compound	space group	functional	remark	excess enthalpy over a mechanical mixture of R3m Cd3ZnS4 and R3m Cd3MgS4 [meV atom⁻¹]
Cd6MgZnS8	#6	PBE0	doubtful: it includes the strain energy of another functional's geometry	0.079